DFT results

| Compound | Symmetry | System | Functional | Ionization potential (IP) [eV] |
|---|---|---|---|---|
| diamond cubic Si(111) surface | Fd-3m | 9.5 Å film, hydrogen-capped | DFT-r2SCAN | 4.99 |
| BiSc2N3 (bismuth scandium nitride) | Immm | (010)-oriented surface, 7.2 Å film | DFT-PBE | 3.51 |
| Al3 As2 P1(100) surface | I-4m2 | 10.0 Å film | DFT-r2SCAN | 5.68 |
| CaZrO3 (calcium zirconium oxide) | P3m1 | (11-20)-oriented surface, 3.5 Å film | DFT-PBEsol | 5.52 |
| rutile HfO2 | P42/mnm | (001) surface, 4.8 Å film | HSE06@PBE | 6.02 |
| InS (indium sulfide) | P63/mmc | nanosheet, 2 layers | HSE06@PBE | 6.59 |
| 2H-WTe2 | - | nanosheet, 1 layer | DFT-r2SCAN | 4.80 |
| Sc5InN6 | C2/m | (100) surface, 9.5 Å film | DFT-PBE | 3.12 |